Q: What does r2SCAN+rVV10 give for KAgO (101) with a BaNiO3 (10-10) overlayer?
A: The work of separation is 0.654 J/m², the shortest distance across is 2.67 Å and the interface dipole is 0.569 eV.

Task: estimate the r2SCAN+rVV10 result for rhombohedral MoS2 (0001) with a Rh (111) overlayer (remark: this method failed a lab check: work of separation).
Answer: work of separation 1.61 J/m²

Task: estimate the r2SCAN+rVV10 with HSE06 band edges result for Na3As (10-10)/rhombohedral GeTe (11-20), fit 2.
Answer: valence offset (film less substrate) 0.189 eV and conduction offset (film less substrate) 0.200 eV

Task: estimate the r2SCAN+rVV10 result for TiIr3 (100) with a Li (100) overlayer.
Answer: work of separation 3.30 J/m², shortest distance across 2.55 Å and contact potential -2.08 eV

Q: What does r2SCAN+rVV10 with HSE06 band edges give for Fm-3m NaCl(100) on P21/c Ba2TiO4(001)?
A: The valence offset (film less substrate) is -0.888 eV and the conduction offset (film less substrate) is 0.0325 eV.

Q: What does r2SCAN+rVV10 give for Pnma Rb2ZnCl4(001) on I-42d CuGaSe2(110)?
A: The work of separation is 0.259 J/m², the shortest distance across is 2.44 Å and the interface dipole is -0.950 eV.

Task: estimate the r2SCAN+rVV10 result for Y3HgTe2 (space group P-3m1).
Answer: volume 28.7 Å³ per atom

Task: estimate the r2SCAN+rVV10 result for HfSiO4 (101) with a GaP (110) overlayer, fit 2.
Answer: work of separation 0.594 J/m², shortest distance across 1.97 Å and interface dipole 0.436 eV

Task: estimate the r2SCAN+rVV10 result for lanthanum fluorosulfide (space group P4/nmm).
Answer: energy of formation -3.50 eV per atom

Task: estimate the r2SCAN+rVV10 result for P42/nmc ZrO2(100) on I-42d CaGeN2(100).
Answer: work of separation 2.13 J/m², shortest distance across 2.12 Å and interface dipole -0.551 eV

Q: What does r2SCAN+rVV10 give for Fm-3m Rh(100) on I41/a SrMoO4(001) (remark: this method failed a lab check: work of separation)?
A: The work of separation is 1.11 J/m².

Task: estimate the r2SCAN+rVV10 with HSE06 band edges result for monolayer antimonene on Ir(100) (remark: the sheet didn't stay whole; this method failed a lab check: a barrier's change between two contacts, against spectra).
Answer: electron barrier 0.969 eV and hole barrier 0.501 eV

Task: estimate the r2SCAN+rVV10 result for F-43m CuCl(110) on I4mm BaSrTi2O6(110) [perovskite (100)].
Answer: work of separation 0.670 J/m², shortest distance across 1.82 Å and interface dipole 2.64 eV

Task: estimate the r2SCAN+rVV10 result for SrTe (100) with a monoclinic HfO2 (11-1) overlayer.
Answer: work of separation 0.646 J/m², shortest distance across 2.44 Å and interface dipole 0.320 eV

Q: What does r2SCAN+rVV10 with HSE06 band edges give for Fm-3m TiC(100) on P-3m1 Ge2Sb2Te5(0001) (remark: this method failed a lab check: a barrier's change between two metals on one substrate)?
A: The electron barrier is 0.158 eV and the hole barrier is 0.174 eV.

Task: estimate the r2SCAN with HSE06 band edges result for a HfTa/SiO2 gate stack (remark: a learned potential made the glass; doubtful).
Answer: hole barrier 5.43 eV